Formula & Space group & System & Functional & Volume per atom [Å^3/atom] \\
\hline
ordered W₀.₁₂₅Mo₀.₈₇₅ & I4/mmm, tetragonal & - & optB88-vdW & 16 \\
ordered PbS₀.₂Se₀.₆Te₀.₂ & I4mm, tetragonal & -0.75% uniaxial strain along [001] & PBEsol & 29 \\